Simulation summary

| Crystal | Space group | Theory | Remark | Enthalpy of mixing ΔH_mix from the C2/m end members K2SrZn2S4 and K2SrZn2Se4 [meV/atom] |
|---|---|---|---|---|
| monoclinic K2SrZn2Se2S2 | No. 8 | PBEsol+D3(BJ) | doubtful: it includes the strain energy of another functional's geometry | 4.643 |